formula	case	functional	remark	result
adsorbed Pd2 cluster on fully H-capped 4H-SiC(0001) (one Si–H bond per top-layer Si)	lowest form found, including any reaction with the surface	r2SCAN+rVV10	it reacts with the surface, and a lower structure may well be missing	minimum Pd–Pd distance within the cluster 2.71 angstrom; minimum distance to surface H atoms 1.68 angstrom; total Bader charge of the cluster -0.28 e; Hirshfeld-partitioned net spin moment on the supported cluster 0.0 Bohr magnetons; metal–support adhesion energy of the whole cluster, with the free cluster held in its adsorbed shape (positive if bound) 5.15 eV
a 4-atom Pd cluster on α-cristobalite SiO2(101) with 4.9 F per nm²	lowest heaped or upright form	r2SCAN+rVV10	-	minimum Pd–Pd distance within the cluster 2.50 angstrom; minimum distance to surface O atoms 2.44 angstrom; total Bader charge of the cluster 0.06 e; Hirshfeld-partitioned net spin moment on the supported cluster 1.9 Bohr magnetons; metal–support adhesion energy of the whole cluster, with the free cluster held in its adsorbed shape (positive if bound) 1.04 eV